DFT results

r2SCAN+U+rVV10 run on Rb2MoOBr5 (I4mm) finished: average partial charge on rubidium by Bader partitioning = 0.87 e, average partial charge on molybdenum by Bader partitioning = 2.08 e, average partial charge on oxygen by Bader partitioning = -0.80 e, average partial charge on bromine by Bader partitioning = -0.60 e
r2SCAN run on Zr2TiNi3PdAs4 (Pm) finished: closest Ni–As contact distance = 2.34 Å, closest Pd–As contact distance = 2.49 Å, closest Ti–As contact distance = 2.50 Å, closest Zr–Ni contact distance = 2.71 Å
r2SCAN+U run on Ca2CrRhO6 (P21/c, #14) finished: Cr 3d orbital occupancy per atom = 4.0, DOS-weighted average of E − E_F over occupied Cr 3d states = -3.12 eV, Rh 4d orbital occupancy per atom = 6.9, DOS-weighted average of E − E_F over occupied Rh 4d states = -3.95 eV, O 2p orbital occupancy per atom = 5.0, DOS-weighted average of E − E_F over occupied O 2p states = -3.36 eV
r2SCAN run on Sc3Zr3In2 (Pmmm, #47) finished: In 5p orbital occupancy per atom = 2.7, DOS-weighted average of E − E_F over occupied In 5p states = -2.18 eV
r2SCAN run on Ti4Ta4Nb3 (C2/m, #12) finished: electronic density of states N(E_F) with SO coupling = 1.26 per eV per atom, atomization energy per atom with SOC = 6.12 eV atom⁻¹
HSE06 run on Tl2IrF6 (P-3m1, #164) finished: computed direct band gap = 2.05 eV
r2SCAN+U run on LiPbPuO5 (C2/c, #15) finished: energy above the ground-state hull = 119 meV atom⁻¹, ρ_calc = 7.33 g/cm^3
r2SCAN run on ScCoPdSn (F-43m, #216) finished: imaginary part of the interband dielectric function at 3 eV = 11, imaginary part of the interband dielectric function at 5 eV = 10
r2SCAN run on Mg4AgGa3 (Pmma) finished: imaginary part of the interband dielectric function at 0.5 eV = 152, imaginary part of the interband dielectric function at 0.75 eV = 83, imaginary part of the interband dielectric function at 1 eV = 46, imaginary part of the interband dielectric function at 1.25 eV = 30, imaginary part of the interband dielectric function at 1.5 eV = 22, imaginary part of the interband dielectric function at 2 eV = 11
r2SCAN run on BaCu2HfS4 (I222, #23) finished: band center ε_3p − E_VBM of occupied S states = -3.38 eV
r2SCAN+rVV10 run on RbKAgSb (P21/m, #11) finished: atomic volume = 35.0 Å3/atom
r2SCAN+rVV10 run on CsOH·3H2O (P21/c, #14) finished: average partial charge on cesium by Bader partitioning = 0.91 e, average partial charge on oxygen by Bader partitioning = -1.32 e, average partial charge on hydrogen by Bader partitioning = 0.62 e